According to PBEsol+D3(BJ), ordered GaTe0.5Se0.25S0.25 (space group No. 156) (remark: doubtful: it includes the strain energy of another functional's geometry) has a formation energy referenced to the P-6m2 phases of Ga2TeSe and Ga2TeS of 1.287 meV per atom.